Computed values

a W vacancy near the interface of amorphous Al2O3 on monolayer WSe2, 3.2 Å into the monolayer WSe2 from interface 2, at a site bonded to 6 Se | r2SCAN+rVV10 (remark: one site in one model; a metastable level in HSE06; the carrier is trapped on other atoms nearby; the same calculation in HSE06 missed its lab check) | (-1/-2) charge transition level above the VBM of monolayer WSe2: 0.87 eV